PET-MAD, on structures that it relaxed and DFT didn't predicts that the (31-1) surface of monoclinic CoGe (C2/m) (remark: on (31−1), with the saddle 0.43 eV below the gas) has an activation energy for dissociative chemisorption of H2(g) (ML potential energies and geometries) of 0.00 eV.
PET-MAD, on structures that it relaxed and DFT didn't gives the (100) surface of NaOsO3 (P21/m) (remark: on (100), next to Na and O) an activation energy for dissociative chemisorption of H2(g) (ML potential energies and geometries) of 1.92 eV, a dissociation barrier of adsorbed H2 (MLIP, on MLIP-relaxed structures) of 2.02 eV and a H2 dissociation TS energy from a machine-learning potential on structures it optimized of 1.92 eV.
PET-MAD, on structures that it relaxed and DFT didn't gives the (010) surface plane of PdPt3Sn4S4 (Pca21, no. 29) (remark: on (010), next to Pd and S) an activation energy for dissociative chemisorption of H2(g) (ML potential energies and geometries) of 0.78 eV, a H2 dissociation TS energy from a machine-learning potential on structures it optimized of 0.78 eV and a MLIP energy of adjacent coadsorbed H2 fragments (MLIP-relaxed structures) of 0.32 eV.
PET-MAD, on structures that it relaxed and DFT didn't gives the (10-10) surface plane of RhPtSb2 (P-6m2, no. 187) (remark: on the second side of (10−10), next to Rh) an activation energy for dissociative chemisorption of H2(g) (ML potential energies and geometries) of 0.11 eV, a H2 dissociation TS energy from a machine-learning potential on structures it optimized of 0.11 eV and a MLIP energy of adjacent coadsorbed H2 fragments (MLIP-relaxed structures) of 0.06 eV.
PET-MAD, on structures that it relaxed and DFT didn't gives the (0001) surface of YCu8 (R-3m) (remark: on the first side of (0001), next to Cu) an activation energy for dissociative chemisorption of H2(g) (ML potential energies and geometries) of 0.31 eV, a dissociation barrier of adsorbed H2 (MLIP, on MLIP-relaxed structures) of 0.36 eV, a H2 dissociation TS energy from a machine-learning potential on structures it optimized of 0.31 eV and a MLIP energy of adjacent coadsorbed H2 fragments (MLIP-relaxed structures) of -0.71 eV.
PET-MAD, on structures that it relaxed and DFT didn't gives the (010) surface of Ni6Ge3Sb (Pmc21) (remark: on (010)) an activation energy for dissociative chemisorption of H2(g) (ML potential energies and geometries) of 0.00 eV.